DFT results

| Compound | Symmetry | Case | Theory | Remark | Result | expt. |
|---|---|---|---|---|---|---|
| monoclinic Y2C3N6 | #12 | - | SCAN | doubtful: it includes the strain energy of another functional's geometry | formation energy -1.01 eV/atom | - |
| hexagonal TaMoSi | #189 | - | LAK | - | density of states within about 0.2 eV of the Fermi level 0.301 states/eV per atom | - |
| triclinic Sr10N4SeS3 | #1 | ε_biax = -3% in the (010) plane | HSE03 | - | calculated band gap 1.48 eV | - |
| ScHfAu4Si2 | Amm2 | -1.6% biaxial strain in the (001) plane | r2SCAN meta-GGA | - | volume 17.2 Å³/atom | - |
| monoclinic Hg2Be3Se3Te2 | #8 | -2% strain applied along the [010] axis | HSE06 hybrid DFT | - | calculated smallest direct gap 1.213 eV; energy relative to the unstrained cell 2.344 meV/atom; uniaxial stress, positive in tension -1.585 GPa | - |
| tetragonal PbHg2ZnTe4 | #115 | - | PET-MAD-S 1.6+D3(BJ) (machine-learned potential) | - | formation energy -0.27 eV/atom | - |
| tetragonal Au3Mg4 | #139 | ε_biax = +2.4% in the (110) plane | HSE06 hybrid DFT | - | density of states within about 0.2 eV of the Fermi level 0.275 states/eV per atom; energy relative to the unstrained cell 9.296 meV/atom; mean in-plane stress, positive in tension 3.019 GPa | - |
| ZrV2N | P4/nmm | - | r2SCAN+SOC | - | formation energy -0.97 eV/atom | - |
| MnFe8Pt3 | P2/m | - | r2SCAN meta-GGA | not the ground state; doubtful: it relaxed to a cell whose proportions differ from the given one's by over 8% | volume 13.3 Å³/atom | - |
| AlN | Fm-3m | -0.75% uniaxial strain along [001] | r2SCANh | - | calculated band gap 6.23 eV | unstrained AlN (phase not stated): band gap 6.2 eV (298 K, second group's measurement, ±0.1 eV, optical absorption) |
| cubic TiP | #225 | - | rSCAN | - | volume 15.4 Å³/atom | - |
| cubic VCu7 | #225 | - | HISS | - | volume 12.7 Å³/atom | - |